Calculations on ZnCu3O4 (Pm-3m) with rVV10 (remark: doubtful: the cell and its end members may not have kept one structure) yield a ΔE_mix vs. Fm-3m ZnO and Fm-3m CuO of -0.578 meV per atom.